{"formula": "(102)-oriented NbRuB₂ surface", "sg": "#26", "xc": "DFT-PBEsol", "surface energy γ [J/m^2]": 2.40}
{"formula": "(112̄2)-oriented LaGa₂ surface", "sg": "#191", "xc": "DFT-r2SCAN", "surface energy γ [J/m^2]": 1.12}
{"formula": "Ba6CoSc2Ta3O18", "sg": "P-6m2", "case": "(0001) surface, no spin", "xc": "r²SCAN+rVV10", "remark": "may be polar", "surface energy γ [J/m^2]": 1.93}
{"formula": "KCu2Se2", "sg": "I4/mmm", "case": "(102) surface", "xc": "r²SCAN+rVV10", "surface energy γ [J/m^2]": 0.47}
{"formula": "FeCrO3", "sg": "Pna21", "case": "(001) surface", "xc": "r²SCAN+U", "remark": "may be polar", "surface energy γ [J/m^2]": 1.25}
{"formula": "(112̄0)-oriented La₃BiO₂Se surface", "sg": "#160", "xc": "r²SCAN+rVV10", "surface energy γ [J/m^2]": 0.84}
{"formula": "(110)-oriented Li₃AgNb₄O₁₂ surface", "sg": "#204", "xc": "DFT-r2SCAN", "surface energy γ [J/m^2]": 1.04}
{"formula": "TiWO4", "sg": "P21/m", "case": "(001) surface", "xc": "DFT-r2SCAN", "surface energy γ [J/m^2]": 0.64}
{"formula": "Mn4Co4GeSi3", "sg": "Pm", "case": "(11-2) surface", "xc": "DFT-r2SCAN", "surface energy γ [J/m^2]": 1.95}
{"formula": "(110)-oriented ZnAl₂SnN₄ surface", "sg": "#111", "xc": "DFT-r2SCAN", "surface energy γ [J/m^2]": 2.09}
{"formula": "(0001)-oriented SbTe₅ surface", "sg": "#166", "xc": "r²SCAN+rVV10", "surface energy γ [J/m^2]": 0.19}
{"formula": "(102)-oriented CsXeF₅ surface", "sg": "#62", "xc": "r²SCAN+rVV10", "surface energy γ [J/m^2]": 0.41}